Simulation summary

1. murdochite-type MnMg6O8: PBE0-1/3 net magnetic moment μ 0.20 μ_B/atom
2. H2V2O5 (space group C2/m), +2.4% isotropic strain within the (001) plane: OFR2 net magnetic moment μ 0.22 μ_B/atom
3. SmMnSi (space group P4/nmm): PBEsol net magnetic moment μ 2.62 μ_B/atom
4. Al2Co6Ni3Ir (space group P3m1), at the lattice parameters of IrNi3Ag6Al2: PBEsol net magnetic moment μ 1.02 μ_B/atom
5. PtVS3Se (space group P3m1), spin-polarized, FM: TM net magnetic moment μ 0.17 μ_B/atom
6. FeMnGe (space group P6_3/mmc), P = 9 GPa: WC net magnetic moment μ 0.87 μ_B/atom
7. MnSnPAs (space group I212121): HSE12s (remark: not the ground state; doubtful: the result may owe much to the strain of another method's geometry) net magnetic moment μ 1.21 μ_B/atom
8. CuAu3Mn (space group C2/c): r2SCAN net magnetic moment μ 0.87 μ_B/atom
9. CrBiCl6 (space group C2), FM configuration: HSE06 net magnetic moment μ 0.38 μ_B/atom
10. cubic RuCaO3 (space group Pm-3m): HSE12s net magnetic moment μ 0.40 μ_B/atom
11. Au9MnTa2 (space group P4/mmm): LDA (VWN) net magnetic moment μ 0.37 μ_B/atom
12. MnGe2 (space group P4/mmm), spins ferromagnetic: LDA net magnetic moment μ 0.11 μ_B/atom
13. MnCaSb2 (space group P4/nmm), -1.5% isotropic strain within the (001) plane: HSE06 net magnetic moment μ 0.00 μ_B/atom
14. NpSi3 (space group P4/mmm), +1.6% isotropic strain within the (001) plane: PBEsol+SOC net magnetic moment μ 0.00 μ_B/atom
15. NiPdNa2O4 (space group P2/m), UUD spin structure: r2SCAN net magnetic moment μ 0.08 μ_B/atom
16. NiAg2Sr2O2Se2 (space group I4/mmm): PBEsol net magnetic moment μ 0.08 μ_B/atom